DFT results

* Ti3Pt4 [I4/mmm, no. 139], on the lattice of Ti3Cu4: EAM (force field) (remark: doubtful: it relaxed to a cell whose proportions differ from the given one's by over 8%; without LO-TO splitting) highest phonon wavenumber at q = 0 (without LO–TO splitting) 318 cm⁻¹
* Ca4BiTe2Br [I4/mmm, no. 139]: DFT (LDA) (remark: doubtful) electron effective mass m* 0.37 m0
* InB4N3P2 [Imm2, no. 44]: DFT-PBEsol electron effective mass m* 0.39 m0
* ScTiAu4Al2 [P4/mmm]: DFT-PBEsol compression modulus 144 GPa
* Pb4ZnSSe4 [R3m, no. 160]: DFT-PBEsol (remark: without LO-TO splitting) highest phonon wavenumber at q = 0 (without LO–TO splitting) 241 cm⁻¹
* Ra3CaO4 [Cmmm, no. 65]: DFT-r2SCAN (remark: doubtful) direction-averaged hole mass m_h (harmonic mean) 0.984 m0
* In4BAs3Sb2 [Cm, no. 8]: HSEsol mean atomic volume 26.4 Å³ per atom
* In4AsBi3 [Pmm2, no. 25]: DFT-PBEsol enthalpy of formation 0.01 eV atom⁻¹